Calculated properties

| Crystal | System | Theory | Remark | Result |
|---|---|---|---|---|
| aqueous conversion of [VO2(C4H6O6)(H2O)3]⁺ (distorted octahedral, singlet, ligand bound by 1 carboxyl O, protonated at alcohol O ×2 and carboxyl O ×2) to [VO(C4H5O6)(OH)(H2O)2]⁺ (trigonal bipyramidal, singlet, ligand bound by 1 alcohol O, protonated at alcohol O and carboxyl O ×2) | balanced by liquid water; ligand, in any protonation state: L-tartrate | ωB97M-V/SMD//B3LYP-D4 with no outer waters | not checked against measurements | ΔG°(25 °C) -0.2 kJ mol⁻¹ |
| gaseous SiMe2(NHtBu) | name: (tert-butylamido)dimethylsilicon | ωB97M-V without VV10//ωB97X-D3(BJ) | not checked against measurements | mean electronic polarisability at zero frequency 17.7 Å3 |